DFT results

Zr5Ge3 in P63/mcm
functional: DFT (PBEsol)
phonon-limited resistivity at 300 K: 39.7 μΩ cm
experiment: resistivity 166 μΩ cm

ScPtCu₂ in Pmmn
functional: r2SCAN meta-GGA
phonon-limited resistivity at 300 K: 16.1 μΩ cm

NbCu₂ in P6/mmm
functional: DFT (PBEsol)
phonon-limited resistivity at 300 K: 8.7 μΩ cm

Zr₅TiN₆ in C2/m
functional: r2SCAN meta-GGA
phonon-limited resistivity at 300 K: 19.9 μΩ cm

rock-salt ZrN in Fm-3m
functional: DFT (PBEsol)
phonon-limited resistivity at 300 K: 11.1 μΩ cm
experiment: resistivity 13.6 μΩ cm (rock-salt, bulk, approximate)

BiPtSe in P2₁3
functional: r2SCAN meta-GGA
phonon-limited resistivity at 300 K: 46.4 μΩ cm

CrB-type tungsten monoboride
functional: r2SCAN meta-GGA
phonon-limited resistivity at 300 K: 13.0 μΩ cm
experiment: resistivity 86 μΩ cm (β)

Nd₆MgS₈ in Fm-3m
functional: r2SCAN meta-GGA
phonon-limited resistivity at 300 K: 25.0 μΩ cm

Nb₄Ru in R-3m
functional: r2SCAN meta-GGA
phonon-limited resistivity at 300 K: 9.8 μΩ cm

Pd₅BiSe₂ in I4/mmm
functional: DFT (PBEsol)
phonon-limited resistivity at 300 K: 48.5 μΩ cm

NdCoSi₃ in I4mm
functional: r2SCAN meta-GGA
phonon-limited resistivity at 300 K: 25.7 μΩ cm

La3BiSe2 in P-3m1
functional: r2SCAN meta-GGA
phonon-limited resistivity at 300 K: 46.8 μΩ cm